transition-state theory on HSE06-D3(BJ)//r2SCAN+rVV10 with a ωB97M-V cluster correction gives the reaction Si-H* + AlMe2(OiPr) → Si-AlMe(OiPr)* + CH4 (ligand exchange on a hydrogen-ended surface) on Si(111), with one H on each top Si atom (1.15 nm² cell) (remark: not checked against measurements) a log10 k for the surface reaction of the adsorbed reactant (k in s⁻¹, 100 °C) of -8.5, a log10 k for the surface reaction of the adsorbed reactant (k in s⁻¹, 200 °C) of -4.3, a log10 k for the surface reaction of the adsorbed reactant (k in s⁻¹, 300 °C) of -1.5 and a log10 k for the surface reaction of the adsorbed reactant (k in s⁻¹, 400 °C) of 0.4.

transition-state theory on rev-vdW-DF2//r2SCAN+rVV10 predicts that the reaction CH3* + H* → CH2* + H2(g) (elimination from an adsorbed fragment; the group's H leaves with the other site's H, and its C atom bonds to that site) at an atom of a step's edge and a top atom bonded to it (C-CH3 and Si-H) on otherwise H-covered 4H-SiC(0001) with bilayer steps (2.62 nm² cell) (remark: not checked against measurements) has a base-10 logarithm of the barrier-crossing rate constant in s⁻¹ at 1100 °C of 1.1, a base-10 logarithm of the barrier-crossing rate constant in s⁻¹ at 1350 °C of 2.9 and a base-10 logarithm of the barrier-crossing rate constant in s⁻¹ at 1600 °C of 4.3.

transition-state theory on rev-vdW-DF2//r2SCAN+rVV10 predicts that the reaction N-H* + SiH2Cl2 → N-SiHCl2* + H2 (first ligand exchange) on β-Si3N4(0001) with 6.0 NH2 and 6.0 NH per nm² (1.50 nm² cell) (remark: r2SCAN+rVV10 missed its lab check on barriers; other bonds change too) has a log10 k for the surface reaction of the adsorbed reactant (k in s⁻¹, 300 °C) of 2.7 and a log10 k for the surface reaction of the adsorbed reactant (k in s⁻¹, 400 °C) of 4.1.

transition-state theory on rev-vdW-DF2//r2SCAN+rVV10 gives the reaction Si-H* + GaMe3 → Si-GaMe2* + CH4 (ligand exchange on a hydrogen-ended surface) on H/Si0.5Ge0.5(100)-(2×1) with 1 H on every dimer atom (1.22 nm² surface cell) (remark: not checked against measurements; one random arrangement of the alloy) a log10 k (s⁻¹) for barrier crossing from the adsorbed state, 300 °C of 3.4 and a log10 k (s⁻¹) for barrier crossing from the adsorbed state, 400 °C of 4.8.

transition-state theory on rev-vdW-DF2//r2SCAN+rVV10 predicts that the reaction O-Ta(NtBu)(NEt2)2* + H2O → O-Ta(NtBu)(NEt2)(OH)* + HNEt2 (co-reactant's ligand exchange; following O-H* + Ta(NtBu)(NEt2)3 → O-Ta(NtBu)(NEt2)2* + HNEt2; the grafted Ta is bonded to two O of the surface) on amorphous InGaZnO4 with 6.9 OH per nm² (1.16 nm² cell) (remark: r2SCAN+rVV10 missed its lab check on barriers; a higher saddle may lie on the way; one patch of a glass that a learned potential made; the reference surface relaxed to a lower form) has a log10 k (s⁻¹) for barrier crossing from the adsorbed state, 400 °C of 7.2.

transition-state theory on HSE06-D3(BJ)//r2SCAN+rVV10 predicts that the reaction CH3* + H* → CH4(g) (recombinative desorption) at two bonded surface atoms (Ga-CH3 and N-H) on otherwise bare Al0.25Ga0.75N(10-10) (1.29 nm² surface cell) (remark: r2SCAN+rVV10 missed its lab check on barriers; one random arrangement of the alloy) has a base-10 logarithm of the barrier-crossing rate constant in s⁻¹ at 700 °C of 0.7, a base-10 logarithm of the barrier-crossing rate constant in s⁻¹ at 900 °C of 2.8 and a base-10 logarithm of the barrier-crossing rate constant in s⁻¹ at 1100 °C of 4.3.

transition-state theory on ωB97M-V//r2SCAN+rVV10 gives the reaction H* + H* → H2(g) (recombinative desorption) at neighbouring atoms of two dimers in one row (Si-H and Si-H) on H-terminated Si0.75Ge0.25(001)-(2×1), pseudomorphically strained to Si (−1.0%) (2.36 nm² surface cell) (remark: r2SCAN+rVV10 missed its lab check on barriers; one random arrangement of the alloy) a base-10 logarithm of the barrier-crossing rate constant in s⁻¹ at 400 °C of -6.8, a base-10 logarithm of the barrier-crossing rate constant in s⁻¹ at 600 °C of -1.9, a base-10 logarithm of the barrier-crossing rate constant in s⁻¹ at 800 °C of 1.1 and a base-10 logarithm of the barrier-crossing rate constant in s⁻¹ at 1000 °C of 3.2.

transition-state theory on ωB97M-V//r2SCAN+rVV10 with a CCSD(T) cluster correction predicts that the reaction O-SiHCl2* + H2O + H2O → O-SiHCl(OH)* + HCl + H2O (co-reactant's ligand exchange; following O-H* + SiHCl3 → O-SiHCl2* + HCl; the grafted Si is bonded to one O of the surface) on α-cristobalite SiO2(101) with 4.9 Q3 silanols (single Si-OH) per nm² (1.63 nm² surface cell) (remark: r2SCAN+rVV10 missed its lab check on barriers; a higher saddle may lie on the way; the products lie above the transition state) has a log10 k (s⁻¹) for barrier crossing from the adsorbed state, 100 °C of 3.0, a log10 k (s⁻¹) for barrier crossing from the adsorbed state, 200 °C of 4.9, a log10 k (s⁻¹) for barrier crossing from the adsorbed state, 300 °C of 6.0 and a log10 k (s⁻¹) for barrier crossing from the adsorbed state, 400 °C of 6.9.

transition-state theory on HSE06-D3(BJ)//r2SCAN+rVV10 predicts that the etch step (*Ge)(*GeH)2GeF + HF(g) + H2O(g) → (*Ge)(*GeH)GeF2 + *GeH2 + H2O(g) (HF breaking the Ge-Ge chain bond, with H2O as the proton's relay) on H-terminated Ge(110) (one H per surface Ge atom) (1.36 nm² surface cell) (remark: r2SCAN+rVV10 missed its lab check on barriers) has a log₁₀ of the surface reaction rate constant k (s⁻¹) from the adsorbed state at 25 °C of -29.2, a log₁₀ of the surface reaction rate constant k (s⁻¹) from the adsorbed state at 250 °C of -11.6 and a log₁₀ of the surface reaction rate constant k (s⁻¹) from the adsorbed state at 600 °C of -2.3.

transition-state theory on r2SCAN+rVV10 predicts that the reaction SiH3* → SiH2* + H* (decomposition of an adsorbed fragment; the group's H moves to a surface Si atom that is three or more bonds from its site, and its Si atom bonds to a surface Si atom that is two bonds from its site) at the two atoms of one dimer (Si-SiH3 and Si-H) on otherwise clean Si(001)-2×1, with one P atom in the nearest like top site that isn't bonded to the site (2.36 nm² cell) (remark: this method missed its lab check on barriers; a bare dimer is flat rather than buckled in some state) has a base-10 logarithm of the barrier-crossing rate constant in s⁻¹ at 400 °C of 6.1, a base-10 logarithm of the barrier-crossing rate constant in s⁻¹ at 600 °C of 7.6, a base-10 logarithm of the barrier-crossing rate constant in s⁻¹ at 800 °C of 8.5 and a base-10 logarithm of the barrier-crossing rate constant in s⁻¹ at 1000 °C of 9.2.

transition-state theory on rev-vdW-DF2//r2SCAN+rVV10 predicts that the reaction C2H5* → H* + C2H4(g) (β-hydride elimination; the group's β H atom goes to a surface Ga atom that is two bonds from its site) at two neighbouring top atoms (Ga-C2H5 and Ga-H) on H-precovered GaN(0001), reaction site excepted (75% H coverage of the top-layer atoms, lateral cell area 1.05 nm²) (remark: not checked against measurements; the products lie above the transition state) has a base-10 logarithm of the barrier-crossing rate constant in s⁻¹ at 700 °C of 8.4, a base-10 logarithm of the barrier-crossing rate constant in s⁻¹ at 900 °C of 9.2 and a base-10 logarithm of the barrier-crossing rate constant in s⁻¹ at 1100 °C of 9.7.

transition-state theory on r2SCAN+rVV10 predicts that the reaction SiH3(NiPr2) → SiH3* + NiPr2* (dissociative adsorption) on bare Mo(110) surface (1.12 nm² surface cell) (remark: this method missed its lab check on barriers; a lower path may exist) has a log10 k (s⁻¹) for barrier crossing from the adsorbed state, 100 °C of 7.6, a log10 k (s⁻¹) for barrier crossing from the adsorbed state, 200 °C of 8.8, a log10 k (s⁻¹) for barrier crossing from the adsorbed state, 300 °C of 9.5 and a log10 k (s⁻¹) for barrier crossing from the adsorbed state, 400 °C of 10.1.

transition-state theory on r2SCAN+rVV10 gives the reaction HfCl4 → HfCl3* + Cl* (dissociative adsorption) on bare (-111) surface of monoclinic HfO2 (1.31 nm² surface cell) (remark: this method missed its lab check on barriers; a lower path may exist) a log10 k (s⁻¹) for barrier crossing from the adsorbed state, 100 °C of 1.3, a log10 k (s⁻¹) for barrier crossing from the adsorbed state, 200 °C of 3.7, a log10 k (s⁻¹) for barrier crossing from the adsorbed state, 300 °C of 5.2 and a log10 k (s⁻¹) for barrier crossing from the adsorbed state, 400 °C of 6.3.

transition-state theory on HSE06-D3(BJ)//r2SCAN+rVV10 gives the reaction O-ZnEt* + H2O → O-Zn(OH)* + C2H6 (co-reactant's ligand exchange; following O-H* + ZnEt2 → O-ZnEt* + C2H6; the grafted Zn is bonded to one O and two OH of the surface) on hydroxylated β-Ga2O3(010), with 5.8 terminal OH and 5.8 bridging OH per nm² (1.37 nm² cell) (remark: r2SCAN+rVV10 missed its lab check on barriers; the barrier may be largely the molecule's release from another site) a log10 k (s⁻¹) for barrier crossing from the adsorbed state, 300 °C of 8.3 and a log10 k (s⁻¹) for barrier crossing from the adsorbed state, 400 °C of 8.9.

transition-state theory on r2SCAN+rVV10 predicts that the reaction O-Zr(NMe2)3* + O3 → O-Zr(NMe2)2(NMeCH2-OOOH)* (oxidant's insertion; following O-H* + Zr(NMe2)4 → O-Zr(NMe2)3* + HNMe2; the grafted Zr is bonded to two O of the surface) on hydroxylated monoclinic ZrO2(-111) with 4.5 bridging OH/nm² (1.33 nm² surface cell) (remark: not checked against measurements; a higher saddle may lie on the way; a lower path may exist; an electron probably moves on adsorption; one determinant describes ozone poorly; the surface has already gained unpaired spins) has a log10 k (s⁻¹) for barrier crossing from the adsorbed state, 100 °C of -3.0, a log10 k (s⁻¹) for barrier crossing from the adsorbed state, 200 °C of 0.6, a log10 k (s⁻¹) for barrier crossing from the adsorbed state, 300 °C of 2.9 and a log10 k (s⁻¹) for barrier crossing from the adsorbed state, 400 °C of 4.6.

transition-state theory on RPBE//r2SCAN+rVV10 gives the reaction Ge (adatom) + Sb (top layer) → Ge (top layer) + Sb (adatom) (an adatom's exchange into the top layer) on clean Si(001)-2×1, with its top layer of Sb (2.36 nm² cell) (remark: not checked against measurements) a base-10 logarithm of the barrier-crossing rate constant in s⁻¹ at 400 °C of 7.0, a base-10 logarithm of the barrier-crossing rate constant in s⁻¹ at 600 °C of 8.2, a base-10 logarithm of the barrier-crossing rate constant in s⁻¹ at 800 °C of 9.0 and a base-10 logarithm of the barrier-crossing rate constant in s⁻¹ at 1000 °C of 9.6.

transition-state theory on ωB97M-V//r2SCAN+rVV10 gives the reaction (O)2AlCl* + H2O → (O)2Al(OH)* + HCl (co-reactant's ligand exchange; following O-H* + AlCl3 → O-AlCl2* + HCl and then O-H* + O-AlCl2* → (O)2AlCl* + HCl; the grafted Al is bonded to two O and one OH of the surface) on hydroxyl-covered α-Al2O3(0001) surface bearing 15.3 bridging OH groups nm⁻² (1.37 nm² surface cell) (remark: r2SCAN+rVV10 missed its lab check on barriers; the products lie above the transition state; the saddle may be that of another motion) a log10 k (s⁻¹) for barrier crossing from the adsorbed state, 300 °C of 7.3 and a log10 k (s⁻¹) for barrier crossing from the adsorbed state, 400 °C of 8.0.

transition-state theory on r2SCAN+rVV10 predicts that the reaction Cl* + H* → HCl(g) (recombinative desorption) at the two atoms of one dimer (Si-Cl and Sn-H) on otherwise H-covered Si(001)-2×1 (2.36 nm² cell) (remark: this method missed its lab check on barriers; the products lie above the transition state) has a base-10 logarithm of the barrier-crossing rate constant in s⁻¹ at 400 °C of -1.8, a base-10 logarithm of the barrier-crossing rate constant in s⁻¹ at 600 °C of 1.6, a base-10 logarithm of the barrier-crossing rate constant in s⁻¹ at 800 °C of 3.8 and a base-10 logarithm of the barrier-crossing rate constant in s⁻¹ at 1000 °C of 5.3.